| Formula | Space group | System | Method | Remark | Substitution energy E_sub [eV] |
|---|---|---|---|---|---|
| Ti2IrRhNi2Al2 | P-4m2 | Nb substituting for Ti, 1 in 8 | PBEsol | - | 1.1 |
| YPt3P | #6 | As dopant on a P site (AsP), on 1 of 6 sublattice sites | r²SCAN+rVV10+SOC | doubtful: it includes the strain energy of another functional's geometry | 1.0 |
| Zn2Si2P3As | C2 | Sb substituting for As, 1 in 4 | WC | doubtful: it includes the strain energy of another functional's geometry | 0.8 |
| pyrochlore lanthanum stannate | - | Ca dopant on a La site (CaLa), on 1 of 8 sublattice sites | r²SCAN | - | 3.9 |
| AuAgC4N4 | P2/c | As substituting for N (site 2 of 2), 1 in 16 | PBEsol | - | 2.3 |
| Ni2CuAl3 | #123 | Pd dopant on a Cu site (PdCu), on 1 of 4 sublattice sites | BLYP | doubtful: it includes the strain energy of another functional's geometry | -1.3 |
| CaRuRhC2 | #119 | Ag dopant on a Ru site (AgRu), on 1 of 5 sublattice sites | r²SCAN-L | doubtful: it includes the strain energy of another functional's geometry | 2.2 |
| scandium(III) telluride | #2 | Bi dopant on a Te site (BiTe) (4-fold site), on 1 of 18 sublattice sites | PBEsol | - | 1.8 |
| Sr2Pt3AuSi4 | #115 | Hg dopant on an Au site (HgAu), on 1 of 4 sublattice sites | PBEsol | - | 0.8 |
| InGa3P3As | #8 | Si dopant on a P site (SiP) (site 2 of 4), on 1 of 12 sublattice sites | MACE-MPA-0 (machine-learned potential) | - | 1.2 |
| scandium(III) sulfide | #70 | Co dopant on a Sc site (CoSc) (site 2 of 2), on 1 of 16 sublattice sites | r²SCAN+rVV10 | - | 6.0 |
| MgZnGaAl2 | #107 | Li dopant on a Mg site (LiMg), on 1 of 5 sublattice sites | mBEEF | doubtful: it includes the strain energy of another functional's geometry | -0.3 |
| Ba3ScRu2O9 | #164 | K dopant on a Ba site (KBa) (site 1 of 2), on 1 of 6 sublattice sites | WC | doubtful: it includes the strain energy of another functional's geometry | 3.1 |
| α-tantalum hemicarbide | #164 | Re dopant on a Ta site (ReTa), on 1 of 18 sublattice sites | MS0 | doubtful: it includes the strain energy of another functional's geometry | 1.3 |
| Ga2SeS | #31 | Bi dopant on a Se site (BiSe) (site 1 of 2), on 1 of 8 sublattice sites | rVV10 | doubtful | 2.1 |
| Ta2Nb2Mn | #139 | Ti dopant on a Ta site (TiTa), on 1 of 10 sublattice sites | r²SCAN | - | 0.1 |